DFT results

| Compound | Space group | System | Method | Remark | Result |
|---|---|---|---|---|---|
| monoclinic zirconia | - | zirconium-site platinum (Pt_Zr), charge +2, spin 1, about C1 symmetry, nucleus: Pt with 6 O at 1.93 to 1.98 Å, part of the defect, 1.96 Å from the atom with the most spin | DD-PBE0 on HSE06 geometries | transition-metal guests' couplings missed their lab check; a lower, rearranged state exists; the orbital term is left out, and may be large | anisotropic ¹⁹⁵Pt hyperfine coupling constant b (A∥ = a + 2b) -78.6 MHz |
| α-quartz silica | - | zirconium–aluminum defect pair (Zr_Si–Al_Si), charge 0, spin 1/2, about C1 symmetry, nucleus: Zr with 4 O at 1.90 to 2.03 Å, part of the defect, 2.03 Å from the atom with the most spin | r2SCAN on HSE06 geometries | HSE06, which gave the structure, may spread the hole too far; the isotropic part is numerically unsure by about 3 MHz; the isotropic part lacks core polarization; in a test radical the isotropic part was over 25% off the all-electron value | isotropic component of the ⁹¹Zr hyperfine tensor 11.0 MHz |
| BP (F-43m) with 3.12% of the B atoms replaced by Cd (1.3×10²¹ cm⁻³) | - | periodic array of neutral dopants, at the undoped r2SCAN lattice, no spin-orbit coupling | LAK on r2SCAN geometries | not checked against measurements; its carriers are neither clearly free nor bound | ΔE_CBM (doped minus undoped, host cores aligned) 0.073 eV; band-unfolding weight of the CBM state 93 %; fraction of the conduction band edge state on cadmium 2.0 % |
| HfZrO4 | Pc | Al on Hf's site next to La on Hf's site, polar orthorhombic phase, Hf and Zr in alternate (001) planes, charge -1, spin 1/2, about C1 symmetry, nucleus: O with 1 Al at 1.88 Å, 1 Zr at 2.28 Å and 1 La at 2.60 Å, with the most spin | HSE06 | this charge is never the stable one | oxygen-17 hyperfine interaction tensor eigenvalue closest to zero 37.9 MHz; ¹⁷O A-tensor eigenvalue of intermediate magnitude 38.2 MHz; oxygen-17 hyperfine interaction tensor eigenvalue farthest from zero -253 MHz; core correction A_1c to the ¹⁷O Fermi-contact hyperfine coupling 83.4 MHz |
| HfO2 (hafnium oxide) | Pca21, No. 29 | hydrogen–nitrogen defect pair (H_i–N_O), charge +1, spin 1/2, on the O site with 3 Hf at a mean 2.10 Å, about C1 symmetry, nucleus: O with 3 Hf at 2.05 to 2.14 Å, 2.88 Å from the atom with the most spin | HSE06 | this charge is never the stable one; the electron may be partly the host's own | ¹⁷O Fermi contact term -3.54 MHz; A_dip(¹⁷O) (A∥ = A_iso + 2A_dip) -4.17 MHz; ¹⁷O NQCC 1.38 MHz; η_Q 0.79; net spin within the atom's Voronoi cell 0.024 electrons; atomic s spin population ρ_s (PAW sphere) 0.001 electrons |
| loss of the cyclic CH2CH2CHCHCH2CHCHCH ligand from adsorbed Ir(cyclo-CH2CH2CHCHCH2CHCHCH) to the Ir(100) surface, leaving Ir* | - | - | harmonic transition-state theory on rev-vdW-DF2 | this method missed its lab check on barriers; DFT didn't follow the whole path | log10 of the forward rate constant in s⁻¹ at 200 °C 1.5; log10 of the forward rate constant in s⁻¹ at 300 °C 3.4; log10 of the forward rate constant in s⁻¹ at 400 °C 4.7; log10 of the reverse rate constant in s⁻¹ at 300 °C, per site at unit coverages 2.6 |
| polar orthorhombic (Pca21) ZrO2 with Gd on 12.5% of the cation sites and compensating vacancies on 3.12% of the O sites | - | (001) film at +2% biaxial strain, one quasi-random Zr28Gd4O62 cell, uniform polarization reversal with the polar and spacer layers swapping roles | HSE06 on r2SCAN+rVV10 geometries | not checked against measurements; a more distorted form of the stress-free polar phase is lower | ferroelectric switching barrier 19.1 meV per formula unit |
| the reactant complex of the gas-phase ligand exchange Rh(EtCp)(cod) + AlCl3 → Rh(cod)Cl + Al(EtCp)Cl2 | - | singlet; cod: 1,5-cyclooctadiene | ωB97M-V//ωB97X-D3(BJ) | not checked against measurements | enthalpy minus the summed enthalpies of the isolated reactants, all at 298 K -90.1 kJ/mol |
| amorphous In-Zn oxide (In:Zn = 1:1) | - | Zn atom (bonded to 4 O; 3.36 Å from the defect) at an O vacancy holding two H (charge +2; as one H on metal and a hydroxyl; the missing O was bonded to 3 In; nearest metals In at 1.9 Å, In at 2.3 Å, In at 2.7 Å, Zn at 3.3 Å and Zn at 3.4 Å) | HSE06 on r2SCAN geometries | such values missed their lab check; a learned potential made the glass; includes a lasting rearrangement of the glass | nuclear quadrupole coupling constant C_Q of ⁶⁷Zn 22.6 MHz |
| (001) surface of SnF4 | - | reaction Sn(N2H4)* + N2H4(g) → Sn(N2H4)2* at a top Sn atom (originally bonded to 6 F), 1.65 nm² cell | RPBE//r2SCAN+rVV10 | not checked against measurements | ΔE_uptake of the ligand -0.57 eV |
| Sn-substituted InAs (F-43m, 3.12% Sn occupancy on the As site, 5.6×10²⁰ cm⁻³) | - | periodic array of neutral dopants, at the undoped r2SCAN+rVV10 lattice, no spin-orbit coupling | HSE06 on r2SCAN geometries | not checked against measurements | ⟨E⟩ of the Sn p level in the valence band w.r.t. the valence band top -0.72 eV; bottom of the Sn p level in the valence band (above the valence band edge) -0.72 eV; maximum energy of the Sn p level in the valence band, relative to the valence band maximum -0.72 eV; fractional occupation of the Sn p level in the VB 100 %; share on Sn of the Sn p level in the valence band 25 % |
| diamond cubic silicon | Fd-3m, No. 227 | gallium-vacancy complex (V_Si–Ga_Si), in its lowest form at each charge | HSE06 | - | relaxation volume ΔV_rel of the +1 charge state, Fermi energy at the valence band edge -3.4 Å³; relaxation volume in charge state +1 with the Fermi level at the conduction band minimum -6.3 Å³; biaxial strain coefficient of the formation energy ((001) plane, tensile strain positive) in charge state +1, Fermi energy at the valence-band maximum 26 meV/%; minimum ∂E_form/∂ε over orientations, uniaxial tension along [110] with lateral relaxation, charge state +1, Fermi level at E_v 9 meV/%; maximum strain derivative of the defect formation energy over orientations, uniaxial tension along [110], charge state +1, Fermi level at the VBM 16 meV/% |
| bilayer of MoSiGeN4 (N-Ge-N-Mo-N-Si-N from the bottom) on MoSiGeN4 (N-Si-N-Mo-N-Ge-N from the bottom) in AbBcBbA BaAcAaB stacking | - | sites lettered from the bottom, anions in capitals | rev-vdW-DF2 with spin-orbit coupling | not checked against measurements | vacuum-aligned VBM at Γ (upper-side vacuum) -5.288 eV; fraction of the VBM probability density in layer 1 from the bottom 50 %; fraction of the VBM probability density in layer 2 from the bottom 50 %; K-point conduction-band minimum (CBM) measured from the upper-surface vacuum level -4.065 eV; fraction of the CBM probability density in layer 1 from the bottom 50 %; fraction of the CBM probability density in layer 2 from the bottom 50 % |
| cyclo[CH(SiI2)CHCHCHCH]* -> (C5H5)* + SiI2* on Si-terminated ZrSi2(021), cell axes c < a < b | - | - | harmonic transition-state theory on RPBE//rev-vdW-DF2 | the barrier may be far too high, as the top wasn't joined to the reactant; no saddle, as the path falls straight to the products | log10 of the forward rate constant in s⁻¹ at 200 °C 12.7; log10 of the forward rate constant in s⁻¹ at 300 °C 12.9; log10 of the forward rate constant in s⁻¹ at 400 °C 13.1; log10 of the reverse rate constant in s⁻¹ at 300 °C, per site at unit coverages 4.6 |
| the aqueous cleavage of the Si-H bond of Si(SiH3)2F-H (a cluster model of silicon) by acid hydrolysis with H3O⁺ | - | 3 further explicit waters, etchant at 1 mol/L, associative path | LC-ωPBE-D3(BJ)/SMD//B3LYP-D4 | this method missed its lab check; probably too high, as the hydronium must stay beside the bond | free energy of the pre-reaction complex with respect to the isolated reactants at 25 °C 34.8 kJ/mol; Gibbs free energy change for forming the intermediate adduct from the separated reactants at 25 °C 61.7 kJ/mol; relative Gibbs free energy of transition state 2 at 25 °C (Si–H bond cleavage plus 2 H transfers, separated reactants = 0) 109.7 kJ/mol; product-complex free energy at 25 °C, referenced to the free reactants -31.0 kJ/mol |
| NbN | Fm-3m | under a constant hydrostatic tension of 2 GPa, in tension along [111], other stresses relaxed, stress and strain counted from the hydrostatic state | r²SCAN | in r2SCAN the structure is unstable, or nearly so, even before it's strained | true tensile stress σ at ε = 60% 95.6 GPa |